First-principles data

| Crystal | Symmetry | System | Method | Remark | Result |
|---|---|---|---|---|---|
| Fe3In4 | No. 12 | pressure: 8 GPa | r2SCAN | - | density of states within about 0.4 eV of the Fermi level 0.569 states/eV per atom; largest spin moment on one atom 2.434 μB |
| Nb2TiMoSe8 | No. 25 | - | SCAN | - | density of states within about 0.4 eV of the Fermi level 0.608 states/eV per atom |
| Ag2PdAuSn2 | No. 129 | - | r2SCAN | - | density of states within about 0.4 eV of the Fermi level 0.312 states/eV per atom |
| Pu2InGe | No. 123 | - | HSE06 | not the ground state; doubtful: it relaxed to a cell whose proportions differ from the given one's by over 8% | density of states within about 0.4 eV of the Fermi level 0.561 states/eV per atom; largest spin moment on one atom 5.204 μB |
| CrFePt2 | Pmma | - | PBEsol | doubtful | density of states within about 0.4 eV of the Fermi level 1.003 states/eV per atom; spin polarisation near the Fermi level -9.55 %; largest spin moment on one atom 2.564 μB; energy relative to the Pmm2 order -16.35 meV/atom |
| Nb3Ir4Ge4 | No. 71 | - | N12 | - | density of states within about 0.4 eV of the Fermi level 0.561 states/eV per atom |
| ZrRhP | Pnma | - | r²SCAN+SOC | - | density of states within about 0.4 eV of the Fermi level 0.233 states/eV per atom |
| KV2S2O | No. 123 | biaxially strained by +0.8% in the (001) plane | HSE06 | - | density of states within about 0.4 eV of the Fermi level 0.151 states/eV per atom; largest spin moment on one atom 1.854 μB; energy relative to the unstrained cell 1.820 meV/atom; mean in-plane stress, positive in tension 1.952 GPa |